r²SCAN molecular dynamics run on Cl/Al(111) at a coverage of 14.5 atoms/nm², recoil ejection of Cl from the surface, T = 0 K, cell area A = 0.83 nm², outward recoil ⊥ surface, outermost Cl bound to 1 surface Al (remark: this method missed its lab check on differences between elements' cohesive energies; from the kinematics of one elastic head-on hit from behind, so not a sputtering threshold) finished: lowest helium ion kinetic energy that can impart the threshold recoil = 11.4 eV, lowest neon ion kinetic energy that can impart the threshold recoil = 4.48 eV, lowest argon ion kinetic energy that can impart the threshold recoil = 4.16 eV, lowest krypton ion kinetic energy that can impart the threshold recoil = 4.95 eV, lowest xenon ion kinetic energy that can impart the threshold recoil = 6.18 eV, critical electron-beam energy for recoil ejection = 63.0 keV
r²SCAN molecular dynamics run on hydroxylated monoclinic HfO2(001), with 7.6 bridging OH per nm², then modified (OH replaced by F: 5.7 per nm²), recoil ejection of Hf from the surface, kick along the outward normal to the Hf atom, which has 4 Hf-O and 2 Hf-F bonds to the surface and lies 1.16 Å below the highest atom, 1.06 nm² cell at 0 K (remark: not checked against measurements; may be off, as the trajectory didn't conserve energy well; it passes close to another atom; from the kinematics of one elastic head-on hit from behind, so not a sputtering threshold) finished: lowest helium ion kinetic energy that can impart the threshold recoil = 244 eV, lowest neon ion kinetic energy that can impart the threshold recoil = 57.4 eV, lowest argon ion kinetic energy that can impart the threshold recoil = 35.0 eV, lowest krypton ion kinetic energy that can impart the threshold recoil = 24.1 eV, lowest xenon ion kinetic energy that can impart the threshold recoil = 21.4 eV, critical electron-beam energy for recoil ejection = 904 keV
r²SCAN molecular dynamics run on pristine Si(100) in the p(2×2) buckled-dimer reconstruction after an uptake of 13.5 Br atoms nm⁻², recoil ejection of Br from the surface, T = 0 K, cell area A = 1.18 nm², outward recoil ⊥ surface, outermost Br bound to 1 surface Si (remark: this method missed its lab check on differences between elements' cohesive energies; from the kinematics of one elastic head-on hit from behind, so not a sputtering threshold) finished: lowest helium ion kinetic energy that can impart the threshold recoil = 29.4 eV, lowest neon ion kinetic energy that can impart the threshold recoil = 8.29 eV, lowest argon ion kinetic energy that can impart the threshold recoil = 6.01 eV, lowest krypton ion kinetic energy that can impart the threshold recoil = 5.34 eV, lowest xenon ion kinetic energy that can impart the threshold recoil = 5.68 eV, critical electron-beam energy for recoil ejection = 167 keV
r²SCAN molecular dynamics run on pristine molybdenum (100) surface, recoil ejection of Mo from the surface, Mo recoil launched 25° from the outward surface normal at a random unobstructed azimuth, the Mo being outermost with 9 Mo-Mo bonds to the surface, 0.79 nm² simulation cell, 0 K (remark: this method missed its lab check on differences between elements' cohesive energies; a weaker kick sends it skimming sideways, and might free it in the end; from the kinematics of one elastic head-on hit from behind, so not a sputtering threshold) finished: lowest helium ion kinetic energy that can impart the threshold recoil = 55.1 eV, lowest neon ion kinetic energy that can impart the threshold recoil = 14.8 eV, lowest argon ion kinetic energy that can impart the threshold recoil = 10.2 eV, lowest krypton ion kinetic energy that can impart the threshold recoil = 8.51 eV, lowest xenon ion kinetic energy that can impart the threshold recoil = 8.68 eV, critical electron-beam energy for recoil ejection = 289 keV